Within r2SCAN, a V_Mg^× center (site 1 of 3) in Mg6CrMnO8 in P4/mmm, tetragonal (32-atom cell) is found to have an average outward relaxation of the first-neighbor shell around the defect of 0.128 Å and a maximum host-atom displacement Δr_max of 0.163 Å. Within r2SCAN, a neutral Cd vacancy (site 2 of 3) in Cd2HgTe3 in P-4m2 (24-atom cell) is found to have an average outward relaxation of the first-neighbor shell around the defect of -0.250 Å and a maximum host-atom displacement Δr_max of 0.262 Å. Within r2SCAN, a V_Ge^× center in SnGe2SiO8 in P2/m, monoclinic (48-atom cell) is found to have an average outward relaxation of the first-neighbor shell around the defect of 0.091 Å and a maximum host-atom displacement Δr_max of 0.136 Å. Within PBEsol, a Hg_Cd^× center (next to 2 S and 2 Te) in Cd2Hg2STe3 in Pmm2, orthorhombic (32-atom cell) is found to have an average outward relaxation of the first-neighbor shell around the defect of 0.022 Å and a maximum host-atom displacement Δr_max of 0.055 Å. A V_Se^× center (site 4 of 4) in Hf3PtSe8 in P-3m1, trigonal (36-atom cell) was studied in r2SCAN+D3(BJ), where its average outward relaxation of the first-neighbor shell around the defect equals 0.319 Å and its maximum host-atom displacement Δr_max equals 0.341 Å. A V_Bi^× center in Ba2BiTaO6 in R-3, rhombohedral (40-atom cell) was studied in r2SCAN, where its average outward relaxation of the first-neighbor shell around the defect equals 0.010 Å and its maximum host-atom displacement Δr_max equals 0.334 Å. Within r2SCAN, a V_Cu^× center (8-fold site) in Sr5Cu3 in Fmmm, orthorhombic (32-atom cell) is found to have an average outward relaxation of the first-neighbor shell around the defect of 0.077 Å and a maximum host-atom displacement Δr_max of 0.095 Å. Within r2SCAN, a P_Te^× center (site 2 of 2) in La4SnPTe2 in P2/m, monoclinic (32-atom cell) is found to have an average outward relaxation of the first-neighbor shell around the defect of -0.165 Å and a maximum host-atom displacement Δr_max of 0.177 Å.